First-principles data

Within r2SCAN meta-GGA, a dilute Al solute in Hf₅ZrN₅ [C2/m] is found to have a heat of solution of Al of 1.85 eV, a heat of solution of Al at saturation of 2.53 eV and a change of volume by one atom of Al of -6.5 Å³.
Within r2SCAN meta-GGA, a dilute Al solute in Hf₃Si₂ [P4/mbm] is found to have a heat of solution of Al of -0.08 eV, a heat of solution of Al at saturation of 0.43 eV, a change of volume by one atom of Al of 4.0 Å³ and a binding energy of Al with a vacancy of -0.26 eV.
Within r2SCAN meta-GGA, a dilute Al solute in cementite-type Co₃C is found to have a heat of solution of Al of -0.59 eV, a heat of solution of Al at saturation of 0.48 eV and a change of volume by one atom of Al of 2.1 Å³.
Within r2SCAN meta-GGA, a dilute Al solute in FeIr4 [I4/m] is found to have a heat of solution of Al of -1.62 eV, a heat of solution of Al at saturation of 0.48 eV and a change of volume by one atom of Al of 1.1 Å³.
A dilute Al solute in ScHf5N5 [C2/m] was studied in r2SCAN meta-GGA, where its heat of solution of Al equals 1.92 eV, its heat of solution of Al at saturation equals 2.60 eV and its change of volume by one atom of Al equals -5.0 Å³.
Within r2SCAN meta-GGA, a dilute Al solute in TiFeGe₂ [Pbam] is found to have a heat of solution of Al of -0.56 eV, a heat of solution of Al at saturation of -0.28 eV and a change of volume by one atom of Al of -0.7 Å³.
Within r2SCAN meta-GGA, a dilute Al solute in Zr₃GaC₂ [P6₃/mmc] is found to have a heat of solution of Al of -0.43 eV, a heat of solution of Al at saturation of 0.18 eV and a change of volume by one atom of Al of 1.3 Å³.
A dilute Al solute in TiGe [Pnma] was studied in r2SCAN meta-GGA, where its heat of solution of Al equals 0.32 eV, its heat of solution of Al at saturation equals 0.51 eV and its change of volume by one atom of Al equals 1.2 Å³.
Within r2SCAN meta-GGA, a dilute Al solute in epsilon-FeSi-type NiSi is found to have a heat of solution of Al of -1.27 eV, a heat of solution of Al at saturation of -0.35 eV and a change of volume by one atom of Al of 0.7 Å³.